DFT results

GGA-PBEsol gives Co5CuAl6(010) [Cmmm, No. 65] (18.2 Å film) an average nearest-neighbor distance ⟨dNN⟩ of 2.428 Å, a slab thickness d between the centres of the outermost atoms of 16.50 Å and a smallest interatomic separation of 2.348 Å.

r²SCAN predicts that CoCuAl(100) [P21/m, No. 11] (11.5 Å film) has an average nearest-neighbor distance ⟨dNN⟩ of 2.458 Å, a slab thickness d between the centres of the outermost atoms of 10.46 Å and a smallest interatomic separation of 2.417 Å.

r²SCAN gives La3GeS2(11-20) [P-3m1, No. 164] (4.2 Å film) an average nearest-neighbor distance ⟨dNN⟩ of 2.785 Å, a slab thickness d between the centres of the outermost atoms of 2.267 Å and a smallest interatomic separation of 2.725 Å.

r²SCAN predicts that Zr2Ta2Rh(110) [I4/mmm, No. 139] (7.0 Å film) has an average nearest-neighbor distance ⟨dNN⟩ of 2.750 Å, a slab thickness d between the centres of the outermost atoms of 4.693 Å and a smallest interatomic separation of 2.687 Å.

r²SCAN gives MgLa2NbO6(11-20) [R-3, No. 148] (5.7 Å film) an average nearest-neighbor distance ⟨dNN⟩ of 2.029 Å, a slab thickness d between the centres of the outermost atoms of 4.905 Å and a smallest interatomic separation of 1.884 Å.

GGA-PBEsol predicts that a (11-20) film of Y2C (about 7 Å thick, with La for the outermost Y) has an average nearest-neighbor distance ⟨dNN⟩ of 2.339 Å, a thickness excluding van der Waals radii of 5.623 Å and a shortest interatomic distance between a substituted site and the remainder of the film of 2.354 Å.

r²SCAN predicts that W2RuNi(100) [I4/mmm, No. 139] (5.7 Å film) has an average nearest-neighbor distance ⟨dNN⟩ of 2.616 Å, a slab thickness d between the centres of the outermost atoms of 3.694 Å and a smallest interatomic separation of 2.589 Å.

GGA-PBEsol gives a (11-20) film of PdSe2 (about 8 Å thick, with Mo for the outermost Pd) an average nearest-neighbor distance ⟨dNN⟩ of 2.390 Å, a thickness excluding van der Waals radii of 6.591 Å and a shortest interatomic distance between a substituted site and the remainder of the film of 2.353 Å.